arsenic, sheet / vdW-DF-cx / ionization potential 4.5 eV
monoclinic ordered Sn0.125Si0.875C [Pm, monoclinic], +1.5% biaxial strain in the (001) plane / GFN1-xTB (tight binding) / electron effective mass 0.61 m_0